- KScSe2 (space group R-3m): HISS theoretical band gap 2.76 eV
- Li3N (lithium nitride) (space group Pm-3m): LDA theoretical band gap 0.97 eV [experimental value: Li3N (P6/mmm): band gap 2.2 eV (300 K)]
- PdCuIn2 (space group Fm-3m): HSE12s theoretical band gap 0.00 eV
- InZn2SrSi (space group I4mm): LAK theoretical band gap 0.00 eV